Computed values

Q: What does LAK on r2SCAN geometries give for a Ga atom (bonded to 4 O; 2.69 Å from the defect) at an O vacancy (charge 0; the missing O was bonded to 3 Ga; nearest metals Ga at 1.4 Å, Ga at 1.9 Å, Ga at 2.7 Å, Zn at 3.2 Å and Ga at 3.5 Å) in amorphous Ga-Zn oxide (Ga:Zn = 2:1) (remark: such values missed their lab check; a learned potential made the glass)?
A: The gallium-71 quadrupolar coupling C_Q is 43.2 MHz.

Q: What does rev-vdW-DF2 give for the reaction Co(iPr-amd)2* → Co(CH3CH(CH3)NC(CH2)NCH(CH3)CH3)(iPr-amd)* + H* on Si-terminated CoSi2(111) precovered with 0.7 iPr-amd per nm² (1.49 nm² cell, iPr-amd: N,N'-diisopropylacetamidinate) (remark: this method missed its lab check on clean surfaces' barriers; the barrier may be far too high, as the path may not begin at the reactant's lowest pose; the clean surface was searched harder than the layer; it binds differently on the clean surface)?
A: The E_TS(covered) − E_TS(clean), both relative to the gas phase is 1.76 eV.

Q: What does r2SCAN+rVV10 give for the ligand transfer F* + TiCl4 → Cl* + TiFCl3, which hands Cl to the added Al atom (originally bonded to 5 F; already with 2 Cl in place of as many F) on α-AlF3(01-12) decorated with a single added AlF3 unit (cell area 1.92 nm²) (remark: not checked against measurements; other bonds change too)?
A: The energy of the adsorbed products relative to the separated reactants, before desorption is -1.23 eV.

Task: estimate the r²SCAN result for an O atom (bonded to 2 In, 1 Ga and 1 Zn; 3.22 Å from the defect) at an O vacancy holding two H (charge 0; as two H on metals; the missing O was bonded to 3 In and 1 Zn; nearest metals In at 2.0 Å, Zn at 2.1 Å, In at 2.2 Å, In at 2.3 Å and Zn at 3.6 Å) in In-Ga-Zn oxide (amorphous, 2:1:2 metal atomic ratio) (remark: not checked against measurements; a learned potential made the glass; with the core hole its sign may differ).
Answer: O 1s binding energy shift in the initial-state approximation, relative to the O mean in the pristine film -0.34 eV and initial-state O 1s core-level shift (CLS) from the same atom's binding energy in the pristine structure 0.13 eV

Task: estimate the G0W0@ωB97X-D3(BJ)//ωB97X-D3(BJ) result for gaseous HfCl4(NH3) (name: amminetetrachlorohafnium) (remark: not checked against measurements).
Answer: binding energy of occupied level 7 counted down from the HOMO, degenerate levels counted once 13.0 eV, binding energy of occupied level 8 counted down from the HOMO, degenerate levels counted once 13.5 eV, binding energy of occupied level 9 counted down from the HOMO, degenerate levels counted once 14.8 eV, binding energy of occupied level 10 counted down from the HOMO, degenerate levels counted once 18.7 eV, binding energy of occupied level 11 counted down from the HOMO, degenerate levels counted once 24.3 eV and binding energy of occupied level 12 counted down from the HOMO, degenerate levels counted once 24.7 eV

Task: estimate the LAK on r2SCAN geometries result for a Zn atom (bonded to 4 O at 1.91 to 2.03 Å) in In-Ga-Zn oxide (amorphous, 1:2:1 metal atomic ratio) (quenched structure 6, no defects) (remark: such values missed their lab check; a learned potential made the glass).
Answer: ⁶⁷Zn C_Q 14.2 MHz

Task: estimate the HSE06 result for the Vac_Zn defect in zinc telluride (ZnTe) (total magnetic moment 0 μB for q = 0 and 1 μB for q = -1) (remark: the spin is unsure).
Answer: (0/−) charge transition level above the VBM 0.29 eV and (0/−) charge transition level below the CBM 1.96 eV

Q: What does r2SCAN+rVV10 give for one triplet O2 molecule in Si44O66 model of amorphous SiOₓ with x = 1.5 (at one cell's bottleneck, in a ring of 6 Si and 6 O atoms, centred 1.99 Å from the nearest atom of the undisturbed glass, closest contact O to O 2.37 Å, at the transition state) (remark: the glass is a bond-switching model; the search can miss sites where the gas takes an electron or reacts)?
A: The highest harmonic frequency from the guest-only partial Hessian is 1530 cm^-1, the harmonic vibrational frequency of the guest's 2nd highest mode with the glass atoms frozen is 330 cm^-1, the 3rd highest guest harmonic frequency in the frozen-host approximation is 270 cm^-1, the 4th highest harmonic frequency from the guest-only partial Hessian is 230 cm^-1 and the 5th highest harmonic frequency from the guest-only partial Hessian is 210 cm^-1.

Task: estimate the r²SCAN result for the O atom (of those within 4 Å) whose 1s level changes most at an O vacancy (charge 0) in amorphous In-Ga oxide (In:Ga = 2:1) (remark: such values missed their lab check; a learned potential made the glass; some sites may ionize in a larger cell; some sites aren't minima in HSE06; some sites include a lasting rearrangement of the glass).
Answer: mean magnitude of the ¹⁷O quadrupolar coupling constant C_Q over 29 sites 3.68 MHz, unsigned ¹⁷O QCC (C_Q), min. over 29 sites 1.68 MHz, 29-site maximum of the magnitude of C_Q = eQV_zz/h for O-17 6.31 MHz, SD (1σ) of abs(C_Q) for ¹⁷O over 29 sites 1.15 MHz, site-averaged magnitude of C_Q for ¹⁷O coordinated to 2 In and 1 Ga (4 sites) 4.99 MHz and site-averaged magnitude of C_Q for ¹⁷O coordinated to 2 In and 2 Ga (6 sites) 3.56 MHz

Q: What does r2SCAN+rVV10 with PBEsol's Born charges and ε∞ give for a (001) superlattice of anatase TiO2 and SnO2 (5 and 1 cation planes in turn, stress-free, space group I-4m2, the ideal anatase cell's axes a ≤ b, single domain at 0 K and fixed strain) (remark: this method missed its lab check)?
A: The finite-field dielectric constant along the stacking direction between ±1 MV/cm is 20.5, the dielectric polarisation induced along the layer normal by a 1 MV cm⁻¹ field is 1.72 μC/cm² and the stored energy density at an out-of-plane field of 1 MV/cm is 0.85 J/cm³.

Task: estimate the TASK result for N_O near the a-Al2O3/a-InGaZn4O7 interface (0.8 Å from interface 1 in a-Al2O3, coordinated by 2 Al and 1 Zn) (remark: one site in one model; one charge is only metastable; the glass itself may hold the carrier; the same calculation in HSE06 missed its lab check).
Answer: thermodynamic transition level ε(+1/0) relative to the valence band maximum of amorphous InGaZn4O7 -0.65 eV

Task: estimate the G0W0@ωB97X-D3(BJ)//ωB97X-D3(BJ) result for gaseous Te(NHMe)(NEtMe) (name: (ethylmethylamido)(methylamido)tellurium) (remark: not checked against measurements).
Answer: binding energy of occupied level 2 counted down from the HOMO, degenerate levels counted once 8.3 eV, binding energy of occupied level 3 counted down from the HOMO, degenerate levels counted once 9.5 eV, binding energy of occupied level 4 counted down from the HOMO, degenerate levels counted once 11.0 eV, binding energy of occupied level 5 counted down from the HOMO, degenerate levels counted once 12.5 eV, binding energy of occupied level 6 counted down from the HOMO, degenerate levels counted once 13.1 eV and binding energy of occupied level 7 counted down from the HOMO, degenerate levels counted once 13.9 eV